DFT results

compound & symmetry & system & functional & result \\
\hline
MgAlB4 & P6/mmm & - & DFT-r2SCAN & heat of formation -0.18 eV atom⁻¹ \\
IrMg2Lu2 & I4/mmm & - & r²SCAN+rVV10, from the Fermi surface & direction-averaged plasma frequency 4.35 eV \\
Chevrel-type Mo6CdSe8 & - & - & DFT-r2SCAN & heat of formation -0.60 eV atom⁻¹ \\
NaSi5BO12 & P21 & - & r²SCAN+rVV10 & heat of formation -2.89 eV atom⁻¹ \\
SrCa2C3S & P21 & no spin & DFT-r2SCAN & computed band gap E_g 1.33 eV \\
Ir3Si & I4/mcm & - & DFT-r2SCAN & magnetic moment per atom 0.00 μB per atom \\
IrMg2H3 & Fmm2 & - & DFT-r2SCAN & average volume per atom 11.2 Å³ per atom \\
Ba3MoO3N2 & Fmm2 & - & r²SCAN+rVV10 & magnetic moment per atom 0.00 μB per atom \\
Al2InAs3 & Imm2 & - & r²SCAN+rVV10 & heat of formation -0.52 eV atom⁻¹ \\
PtBaGe3 & I4mm & - & DFT-PBEsol & resistivity ρ at 300 K 19.0 micro-ohm cm \\
Rb3TeO4F & P-43m & - & DFT-r2SCAN & magnetic moment per atom 0.00 μB per atom \\
PdCuCs3S4 & Cmcm & - & DFT-r2SCAN & heat of formation -0.92 eV atom⁻¹ \\
LiGe2N3 & Cmc21 & - & r²SCAN+rVV10 & computed Kane energy E_P of the lowest direct interband transition 0.01 eV \\
ScLuS2 & R-3m & - & isotropic Eliashberg theory in PBEsol & isotropic Eliashberg T_c 4.9 K \\
BaZnGaSn2 & I-4m2 & - & DFT-r2SCAN & heat of formation -0.43 eV atom⁻¹ \\
Na3NbO4 (trisodium niobate) & R3m & - & DFT-r2SCAN & pressure coefficient of the highest zone-center phonon frequency -1.22 cm⁻¹ per GPa; Grüneisen parameter γ of the highest Γ-point mode -0.05; pressure-induced shift rate of the highest-frequency Raman peak -1.22 cm⁻¹ per GPa; lowest Grüneisen coefficient of Brillouin-zone-centre vibrations with frequencies exceeding 50 cm⁻¹ -0.05; bulk modulus B under hydrostatic conditions 35 GPa; maximum zone-center phonon frequency without the nonanalytic correction 787 cm⁻¹ \\
SnRh & P-62m & - & DFT-r2SCAN & theoretical density 9.45 g/cm³; formation energy with respect to competing phases -56 meV atom⁻¹; cohesive energy E_c 4.84 eV atom⁻¹; DOS at the Fermi level 0.22 per eV per atom \\
Sr(SCN)2 (strontium thiocyanate) & C2/m & - & DFT-r2SCAN & formation energy with respect to competing phases 185 meV atom⁻¹ \\
K4MgCl6 & R-3c & - & DFT-r2SCAN & average volume per atom 27.9 Å³ per atom \\
BeNH & P4/nmm & carriers: electrons & PBEsol, with HSE06's band energies & μ_e (best axis, full e–ph matrix elements) 760 cm2/V·s; μ_e ⊥ c (tetragonal, trigonal or hexagonal) 760 cm2/V·s; electron mobility along the c axis of a tetragonal, trigonal or hexagonal crystal 290 cm2/V·s; n-type weighted mobility μ_n(m_d*/m_0)^(3/2) 220 cm2/V·s; electron transport lifetime τ_tr 170 fs; magnitude of the thermoelectric power α for electron doping of 10¹⁸ cm⁻³ within that model 360 μV K⁻¹ \\
BaBi7Te2 & R-3m & - & r²SCAN+rVV10 & photon-energy span of the hyperbolic band 0.00 eV; chroma C* 5; color coordinate L* 98; CIE a* -2; yellowness (b*) 4; minimum plasma energy over polarizations 1.72 eV \\
SbF5 (antimony(V) fluoride) & I4/m & - & DFT-HSE06 & computed smallest direct band-gap energy E_g,dir 6.64 eV \\
Cs3Ge2I2Cl5 & I4/mmm & - & r²SCAN+rVV10 & theoretical density 3.99 g/cm³; cohesive energy E_c 3.19 eV atom⁻¹ \\
Ca2SrSb2 & P-3m1 & - & r²SCAN+rVV10 & electron band mass 0.66 m_e \\